First-principles data

gas-phase ligand transfer Zr(N(CH₃)₂)4 + BH₃ -> ZrH(N(CH₃)₂)3 + BH₂N(CH₃)₂; transition-state theory with Eckart tunneling on ωB97M-V//ωB97X-D3(BJ) (remark: not checked against measurements; in ωB97M-V at 300 °C it's limited by collisions, so only an upper bound; a lower saddle may exist; overstated, as the saddle lies below the reactants; the pair may be trapped as a complex); log10 of the fraction of collisions leading to reaction at 100 °C (high-pressure limit) 0.0; log10 of the fraction of collisions leading to reaction at 200 °C (high-pressure limit) 0.0; log10 of the fraction of collisions leading to reaction at 300 °C (high-pressure limit) 0.0; log10 of the fraction of collisions leading to reaction at 400 °C (high-pressure limit) 0.0
Zr substituting for one Si atom at a depth of 0.4 Å in Sc-terminated ScSi(010), b > a > c; rev-vdW-DF2 (remark: this method missed its lab check on pure metals; not fully relaxed; reference state: run without spin, though it may be magnetic); E_seg (vs. equivalent site 5.4 Å deep, negative when this site is preferred) -0.73 eV
bare Ir(111), surface Ir atom (bonded to H and 9 Ir; level with the adsorbate-free surface's top heavy atom; one of 3 alike) beside reacted SiH2(NMe2)2 (split into C4H12N2Si (on Ir) and 2 × H (on Ir)), coverage 0.98 per nm²; PBEsol ΔSCF on r²SCAN+rVV10 geometries (remark: its lab check passed, but had no case like this; other products may be lower); binding energy of the Ir 4f7/2 photoemission line (zero at the Fermi level, calibrated using one measured line) 60.37 eV; Ir 4f7/2 CLS relative to the substrate component -0.44 eV
unpassivated (110) face of rutile-structured SnO₂, ordered monolayer of the carboxylic acid C13H10O2 (R-COOH → RCOO* + H*, R = biphenyl-4-yl, H* on a surface anion), 3.11 molecules per square nanometre, with 2 in the computational cell; BEEF-vdW on rev-vdW-DF2 geometries (remark: this kind of calculation missed its lab check; sensitive to the slab's thickness; such changes were mostly too negative); change in work function after coating, taken as the vacuum-level step with band bending neglected -2.05 eV